Computed values

A neutral Be atom on Ga's site in clean (110) face of GaSb (surface cell area 1.58 nm²) was studied in rev-vdW-DF2//r2SCAN+rVV10 (remark: r2SCAN+rVV10 missed its lab check), where its total-energy difference E_surface layer − E_6th layer equals 0.44 eV, its total-energy difference E_2nd layer − E_6th layer equals 0.17 eV, its subsurface segregation energy from layer 6 to layer 3, negative if favored equals 0.03 eV and its segregation energy from layer 6 to layer 4, negative if favorable equals 0.01 eV.